DFT results

Formula & Symmetry & Case & Theory & Remark & Result \\
\hline
Ta₂B (tantalum boride) & I4/m, No. 87 & temperature: 1500 & PET-MAD corrected by r2SCAN, by heating in classical dynamics & - & Ts (first symmetry-changing transition of the MD-averaged structure, DFT-corrected ML potential) 1078 K \\
TcBTeO8 & C2221 & (010) surface & r2SCAN+rVV10 & - & semi-local DFT ionization potential (IP) 6.34 eV; electron affinity (semilocal DFT) 6.06 eV \\
RuSiAsP & Pmc21 & (001) surface & DFT (PBEsol) & - & surface energy per unit area 1.38 J/m2 \\
Ca₃Mg₅F₁₆ (calcium magnesium fluoride) & P2₁/c, No. 14 & (010) surface plane & r2SCAN+rVV10 & perhaps lowered by a distortion & surface energy per unit area 0.75 J/m2 \\
Ba₆La₂Al₃IrO₁₅ & Cmc2₁, No. 36 & - & hybrid DFT (HSE06) & - & calculated energy gap 4.12 eV \\
Rb2MgSiS4 & I-42m & - & hybrid DFT (HSE06) & - & calculated energy gap 4.83 eV \\
Ba2Ca3Si2N6 & C2/m & (11-1) surface & DFT (r2SCAN) & - & surface energy per unit area 0.65 J/m2 \\
ZnIn₇W₁₂O₄₈ (zinc indium tungsten oxide) & P1, No. 1 & - & DFT (r2SCAN) & - & formation enthalpy -2.12 eV/atom \\
SnSi7 & P-43m & - & DFT (r2SCAN) & - & calculated energy gap 0.38 eV \\
Na9Ag3BiNb3O16 & R3m & neutral O vacancy & DFT (r2SCAN) & - & vacancy-induced change in total magnetic moment 0.00 Bohr magnetons \\
W₃TeS₅ & Cm, No. 8 & - & r2SCAN+rVV10 & - & calculated energy gap 0.84 eV \\
SrB₂Se₄ & Cccm, No. 66 & - & DFT (r2SCAN) & - & K0 40 GPa \\